According to r2SCAN, an Er atom occupying a Ti lattice site (ErTi) in C54 TiSi$_2$ (space group Fddd, no. 70) (1/12 substitution) has an electronic density of states near the Fermi level (within about 0.4 eV) of 0.375 states/eV per atom, a spin polarization around the Fermi energy of -1.50 %, a net spin magnetisation per cell of 3.028 Bohr magnetons and a maximum local spin moment of 3.001 Bohr magnetons.
At the r2SCAN level, a Hg atom occupying a Zn lattice site (HgZn) (site 2 of 2) in hexagonal Zn$_3$Pd$_5$Sr$_4$ (space group P$\bar{6}$m2, no. 187) (1/9 substitution) shows an energy of substitution of -0.2 eV.